First-principles data

MACE-MPA-0 (machine-learned potential) run on HgZnSe2 [Pmc21, orthorhombic] finished: formation energy = -0.5 eV per atom
HSE06 run on AgCuO2 [Pmna, orthorhombic] (remark: doubtful: it includes the strain energy of another functional's geometry) finished: formation energy = -0.1 eV per atom